First-principles data

r2SCAN+rVV10 predicts that Rb2K3BaBr6 in C2/m, no. 12 has a Ba quadrupolar coupling constant C_Q (absolute value) of 10.4 MHz and a max. NQR freq. (Ba) of 5.31 MHz.
r2SCAN+U predicts that zircon-type CeVO4 has an O quadrupolar coupling constant C_Q (absolute value) of 1.22 MHz and a max. NQR freq. (O) of 0.348 MHz.